Simulation summary

- LaY₄Cu (No. 123): r2SCAN electronic density of states near the Fermi level (within about 0.2 eV) 1.548 states/eV per atom, direction-averaged Drude plasma frequency 3.311 eV, unscreened plasma energy in the basal plane 3.770 eV, intraband plasma frequency ωp (E ∥ c) 2.111 eV, ρ0λ averaged over transport directions 13.56 10⁻¹⁶ Ω m², (ρλ)_ab 11.13 10⁻¹⁶ Ω m²
- Cs3RbTe2 (P-4m2): PBEsol bulk modulus B 12 GPa
- Ir₂AuZn₃ (No. 123): HSE06 V/N 14.3 Å3/atom
- stannite Cu₂HgSiTe₄ (No. 121): r2SCAN V/N 28.0 Å3/atom
- Cd3Hg2Zn2S7 (R3m): r2SCAN V/N 23.8 Å3/atom
- C₃Si₂ (No. 141): HISS V/N 9.1 Å3/atom
- CdPbAs₂ (No. 115), using the CdSnAs₂ cell parameters: PBEsol electronic density of states near the Fermi level (within about 0.2 eV) 0.133 states/eV per atom
- Ca₄Co (No. 221): SCAN+rVV10 V/N 33.6 Å3/atom
- TaPbP (P4/nmm): WC electronic density of states near the Fermi level (within about 0.2 eV) 0.448 states/eV per atom
- famatinite-type Cu₃AsSe₄, +1.6% [001] uniaxial strain: HISS V/N 21.5 Å3/atom
- Ta₂NbHfN₄ (No. 25): PET-OMat-S (machine-learned potential) lowest ω_opt(Γ) (< 0 if imaginary) 136.8 cm-1
- Cs₃F₂I (No. 164): HSE06 calculated minimum vertical band gap 4.330 eV
- TaPt (P4/nmm): PBEsol intraband plasma frequency ωp (E ∥ c) 4.085 eV, ρ0λ averaged over transport directions 11.97 10⁻¹⁶ Ω m², (ρλ)_ab 10.12 10⁻¹⁶ Ω m², out-of-plane (c-axis) ρλ product 18.86 10⁻¹⁶ Ω m², relative total energy (P4/mmm phase taken as zero) 50.05 meV atom⁻¹, νH 0.343
- hcp Co (P63/mmc), +4.5% shear strain between [1-100] and [0001]: PBEsol lowest ω_opt(Γ) (< 0 if imaginary) 150.6 cm-1
- CCl₂F₂ (No. 43): DD-r2SCANH calculated band gap 10.33 eV
- Rb₂HI (No. 123): r2SCAN crystal density 2.818 g/cm3, avg. NN distance rNN 3.530 Å, average bond length from I to its 6 closest atoms 3.531 Å, average bond length from H to its 6 closest atoms 3.531 Å
- Pt₄Ni (No. 87): r2SCAN electronic density of states near the Fermi level (within about 0.4 eV) 1.177 states/eV per atom, spin polarisation in the vicinity of the Fermi level -35.34 %, largest single-site spin moment (m_max) 1.026 Bohr magnetons
- WSi₂C₃ (No. 44): HSE06 V/N 11.1 Å3/atom
- La4O (Pm-3m): r2SCAN+D3(BJ) electronic density of states near the Fermi level (within about 0.4 eV) 1.054 states/eV per atom
- Cs₆Ag₃AuI₂ (No. 107): PBEsol polycrystalline P-wave velocity 1.968 km s⁻¹, isotropic aggregate VS 1.145 km s⁻¹, ΘD (elastic) 109.2 K
- In₃Bi₂ (No. 164): MACE-MPA-0 (machine-learned potential) ΔEf 0.01 eV atom⁻¹
- ordered AuGaSe₀.₅S₁.₅ (No. 8): HSE06 lowest ω_opt(Γ) (< 0 if imaginary) 56.23 cm-1
- RbO3Cl (R3m): r2SCAN crystal density 3.277 g/cm3, avg. NN distance rNN 1.805 Å, lattice parameter a 6.066 Å, lattice parameter c 8.060 Å, mean distance between the rubidium site and the 19 closest atoms 3.392 Å [observed: density 3.19 g/cm³ (298 K), a = 6.092, c = 8.173 Å (KBrO3 type)]
- ZnMoN2 (P63mc), +3% biaxial strain in the (10-10) plane, other dimensions held: PBEsol lowest ω_opt(Γ) (< 0 if imaginary) 51.30 cm-1
- SnAs₄Se₇ (No. 164): rVV10 (remark: without LO-TO splitting) highest Γ-point phonon frequency 222 cm-1
- Sn₃MgO₄ (No. 38): LDA lowest ω_opt(Γ) (< 0 if imaginary) 74.69 cm-1
- Rb₂NaTcO₄ (No. 82): r2SCAN+D3(BJ) electron effective mass 1.64 m0
- ordered Hf₀.₅Zr₀.₅V₅ (No. 12): PBEsol ΔEf 0.13 eV atom⁻¹
- W₂Al (No. 164): LDA lowest ω_opt(Γ) (< 0 if imaginary) 155.4 cm-1
- L12 NiAu3 (Pm-3m): vdW-DF-C09 (remark: doubtful) average Fermi velocity 4.411 10⁵ m/s
- PoO₂ (No. 225), (001) plane strained biaxially by +2%: HISS+SOC calculated minimum vertical band gap 4.016 eV, strain energy per atom 13.87 meV atom⁻¹, average in-plane stress (σxx + σyy)/2 (tensile > 0) 8.210 GPa
- Ba₂Fe₂Rh₂BiAs₃ (No. 5): HSE06 electronic density of states near the Fermi level (within about 0.2 eV) 0.357 states/eV per atom